rVV10 gives In3GaSe2S2 (R3m) (at 6 GPa) an average volume per atom of 24.2 Å3/atom.